| formula | system | theory | remark | result |
|---|---|---|---|---|
| bare Si0.5Ge0.5(100), with buckled dimers (p(2×2)) | surface Si atom (bonded to Si and 2 Ge, and to Cl of the adsorbate; 0.5 Å below the adsorbate-free surface's top heavy atom) beside reacted Si2Cl6 (split into Cl5Si2 (on Ge) and Cl (on Si)), coverage 0.82 per nm² | r²SCAN on r²SCAN+rVV10 geometries | one random arrangement of the alloy; other products may be lower | Bader charge on Si in the ground state 0.79 e; Bader charge on core-ionised Si, counting the hole's positive charge -0.11 e |
| amorphous Si3N4 with surface densities of 4.3 F per nm² and 4.3 NH per nm² | surface Si atom (bonded to 4 N, and to O of the adsorbate; 1.6 Å below the adsorbate-free surface's top heavy atom) beside intact adsorbed EtOH, surface concentration Γ = 0.86 nm⁻² | r²SCAN on r²SCAN+rVV10 geometries | one small patch, and a learned potential made the glass; the surface is metastable, as it has a lower form | Bader charge on Si in the ground state 3.08 e; Bader charge on core-ionised Si, counting the hole's positive charge 2.92 e |
| clean Si(111)(2×2), adatom–rest-atom model | surface Si atom (bonded to 3 Si, and to Mo of the adsorbate; 1.2 Å below the adsorbate-free surface's top heavy atom) beside reacted MoO2Cl2 (split into ClMoO2 (on Si) and Cl (on Si)), surface concentration Γ = 0.65 nm⁻² | r²SCAN on r²SCAN+rVV10 geometries | the real surface's full reconstruction is left out; other products may be lower; less sure, as electrons probably drifted into a level that the hole pulls down | Bader charge on core-ionised Si, counting the hole's positive charge -1.16 e |